DFT results

[r²SCAN-D4//ωB97X-D3(BJ)] the gas-phase abstraction NbCl5 + H → NbCl4 + HCl (remark: the same calculation in ωB97M-V missed its lab check on activation energies): 298 K activation enthalpy for the doublet channel measured from the separated-reactant asymptote = -11.8 kJ mol⁻¹
[ωB97M-V] gas-phase reaction SbH2Cl → SbH + HCl (remark: not checked against measurements; the program warned about an electronic state; the products need a change of spin): enthalpy of activation at 298 K (one step) = 203.9 kJ mol⁻¹, Gibbs free energy of activation at 298 K and 1 bar (one step) = 201 kJ mol⁻¹, Gibbs free energy of activation at 500 K and 1 bar (one step) = 199 kJ mol⁻¹, Gibbs free energy of activation at 700 K and 1 bar (one step) = 198 kJ mol⁻¹, ΔS‡ (298 K, 1 bar), one step = 9 J/(mol K)
[ωB97M(2)//PBE0-D3(BJ)] gas-phase reaction Si(NMe2)3(NiPr2) → SiH(NMe2)3 + iPrN=CMe2 (remark: not checked against measurements): enthalpy of activation at 298 K (one step) = 309.2 kJ mol⁻¹
[r²SCAN-D4//PBE0-D3(BJ)] gas-phase reaction MoCl5 + SiH4 → MoHCl4 + SiH3Cl (remark: not checked against measurements): one-step barrier height in enthalpy at 298 K with respect to the free reactants = 57.5 kJ mol⁻¹
[PW6B95-D3(BJ)//ωB97X-D3(BJ)] gas-phase reaction CH3CH2SH + Si(NH2)(OSiH3)3 → NH3 + Si(OSiH3)3(SCH2CH3), second reactant: a molecular model of an amino group on oxide; surface modeled: silicon oxynitride (remark: not checked against measurements): activation enthalpy ΔH‡ at 298 K for the singlet pathway from isolated reactants = 90.7 kJ mol⁻¹
[ωB97M-V//PBE0-D3(BJ)] gas-phase reaction TiCp(NMe2)3 + NH3 → Ti(NH2)(NMe2)3 + CpH (remark: not checked against measurements; the barrier from the reactants' complex may be much higher): one-step barrier height in enthalpy at 298 K with respect to the free reactants = 125.4 kJ mol⁻¹, Gibbs free energy of activation at 298 K and 1 bar (one step, relative to separated reactants) = 165 kJ mol⁻¹, Gibbs free energy of activation at 500 K and 1 bar (one step, relative to separated reactants) = 195 kJ mol⁻¹, Gibbs free energy of activation at 700 K and 1 bar (one step, relative to separated reactants) = 224 kJ mol⁻¹
[ωB97M-V//PBE0-D3(BJ)] the gas-phase reaction W(NEtMe)5 → WH(NEtMe)4 + MeN=CHMe (remark: not checked against measurements): enthalpy of activation at 298 K (one step) = 110.4 kJ mol⁻¹, Gibbs free energy of activation at 298 K and 1 bar (one step) = 115 kJ mol⁻¹, Gibbs free energy of activation at 500 K and 1 bar (one step) = 117 kJ mol⁻¹, Gibbs free energy of activation at 700 K and 1 bar (one step) = 118 kJ mol⁻¹
[PW6B95-D3(BJ)//ωB97X-D3(BJ)] the gas-phase ligand exchange Rh(CH2CHCH2)3 + SiH(CH3)3 → RhH(CH2CHCH2)2 + Si(CH2CHCH2)(CH3)3 (remark: not checked against measurements): activation enthalpy ΔH‡ at 298 K for the singlet pathway from isolated reactants = 122.6 kJ mol⁻¹
[r²SCAN-D4//ωB97X-D3(BJ)] gas-phase reaction Al(CH3)3 + SiH(OSiH3)3 → AlH(CH3)2 + Si(CH3)(OSiH3)3, second reactant: a molecular model of a hydride; surface modeled: silica (remark: not checked against measurements): activation enthalpy ΔH‡ at 298 K for the singlet pathway from isolated reactants = 59.9 kJ mol⁻¹
[r²SCAN-D4//ωB97X-D3(BJ)] gas-phase reaction Si(CH3)2(N(CH3)2)2 + cyclo[OSiH2OSiH2OSiH2] → Si(CH3)2(N(CH3)2)(OSiH2OSiH2OSiH2N(CH3)2), second reactant: a molecular model of a siloxane ring of three Si; surface modeled: silica (remark: not checked against measurements): activation enthalpy ΔH‡ at 298 K for the singlet pathway from isolated reactants = 53.9 kJ mol⁻¹
[ωB97M-V//ωB97X-D3(BJ)] Ni(dmap)2 + H → Ni(CH3N(CH3)CH2CH(CH2)O)(dmap) + H2 abstraction channel in the gas phase, dmap: 1-dimethylamino-2-propoxide (remark: this method missed its lab check on activation energies; spin-contaminated): 298 K activation enthalpy for the doublet channel measured from the separated-reactant asymptote = 38.8 kJ mol⁻¹
[ωB97M(2)//PBE0-D3(BJ)] gas-phase reaction Ru(EtCp)Me(CO)2 + NH3 → Ru(EtCp)(NH2)(CO)2 + CH4 (remark: not checked against measurements; the barrier from the reactants' complex may be much higher): one-step barrier height in enthalpy at 298 K with respect to the free reactants = 244.9 kJ mol⁻¹
[r²SCAN-D4//ωB97X-D3(BJ) (ωB97X-V for some structures)] gas-phase reaction of Ru(C6H6) with CH3OH giving the oxidative-addition product RuH(C6H6)(CH3O) (remark: the same calculation in ωB97M-V missed its lab check on activation energies): activation enthalpy ΔH‡ at 298 K for the singlet pathway from isolated reactants = -34.2 kJ mol⁻¹
[r²SCAN-D4//ωB97X-D3(BJ)] gas-phase reaction Si(CH3)3(N(CH3)2) + Si(NH2)4 → Si(CH3)3(NHSi(NH2)3) + HN(CH3)2, second reactant: a molecular model of an amino group; surface modeled: silicon nitride (remark: not checked against measurements): activation enthalpy ΔH‡ at 298 K for the singlet pathway from isolated reactants = 118.2 kJ mol⁻¹
[CCSD(T)//PBE0-D3(BJ)] gas-phase reaction Zr(iBu)Cl3 → ZrHCl3 + Me2C=CH2 (remark: not checked against measurements; the saddle lies below the separated products): enthalpy of activation at 298 K (one step) = 99.5 kJ mol⁻¹
[PBE0-D3(BJ)] the gas-phase reaction Al(dmap)I2 → Al(CH3N(CH2)CH3)I2 + CH3CHO, dmap: 1-dimethylamino-2-propoxide (remark: the same calculation in ωB97M-V missed its lab check on main-group barriers; the saddle lies below the separated products): activation enthalpy at 298 K (one step) = 258.0 kJ mol⁻¹, entropy of activation at 298 K and 1 bar for a single step = 20 J/(mol K)
[PBE0-D3(BJ)] gas-phase reaction Rh(MeCp)(C2H4)2 + NH3 → Rh(NH2)(C2H4)2 + MeCpH (remark: not checked against measurements; the saddle lies below the separated products; the barrier from the reactants' complex may be much higher): one-step barrier height in enthalpy at 298 K with respect to the free reactants = 154.3 kJ mol⁻¹, activation entropy ΔS‡ at 298 K and 1 bar, elementary step, referenced to the isolated reactants = -162 J/(mol K)
[PBE0-D3(BJ)] gas-phase reaction Ru(EtCp)(dmpd) + NH3 → Ru(dmpd)(NH2) + EtCpH, dmpd: 2,4-dimethylpentadienyl (remark: not checked against measurements; the saddle lies below the separated products; the barrier from the reactants' complex may be much higher): one-step barrier height in enthalpy at 298 K with respect to the free reactants = 172.0 kJ mol⁻¹, activation entropy ΔS‡ at 298 K and 1 bar, elementary step, referenced to the isolated reactants = -159 J/(mol K)
[PBE0-D3(BJ)//ωB97X-D3(BJ)] gas-phase reaction CH3CH2SH + cyclo[OSiH2OSiH2OSiH2] → CH3CH2SSiH2OSiH2OSiH2OH, second reactant: a molecular model of a siloxane ring of three Si; surface modeled: silica (remark: not checked against measurements): activation enthalpy ΔH‡ at 298 K for the singlet pathway from isolated reactants = 112.3 kJ mol⁻¹
[CCSD(T)//PBE0-D3(BJ)] the gas-phase reaction Co(acac)(C2H4)2 + H2 → CoH(C2H4)2 + Hacac, acac: acetylacetonato (remark: not checked against measurements; the saddle lies below the separated products; a ground state's spin is unsure; oxidative addition wasn't searched): one-step barrier height in enthalpy at 298 K with respect to the free reactants = 123.6 kJ mol⁻¹
[r²SCAN-D4//PBE0-D3(BJ)] gas-phase reaction Zn(OEt)2 → Zn(OH)(OEt) + C2H4 (remark: not checked against measurements): enthalpy of activation at 298 K (one step) = 233.2 kJ mol⁻¹
[ωB97M(2)//PBE0-D3(BJ)] gas-phase reaction AlH(CH3)F → Al(CH2)F + H2 (remark: the same calculation in ωB97M-V missed its lab check on main-group barriers): activation enthalpy at 298 K (one step) = 320.5 kJ mol⁻¹
[PBE0-D3(BJ)//ωB97X-D3(BJ)] VOCl3 + N2H4 → V(NH2NH)(OH)Cl3 (addition, gas phase) (remark: not checked against measurements): activation enthalpy ΔH‡ at 298 K for the singlet pathway from isolated reactants = 74.8 kJ mol⁻¹
[PBE0-D3(BJ)] gas-phase reaction Ti(C5Me5)(OMe)3 + H2O → Ti(OH)(OMe)3 + C5Me5H (remark: not checked against measurements; the barrier from the reactants' complex may be much higher): one-step barrier height in enthalpy at 298 K with respect to the free reactants = 104.1 kJ mol⁻¹, activation entropy ΔS‡ at 298 K and 1 bar, elementary step, referenced to the isolated reactants = -155 J/(mol K)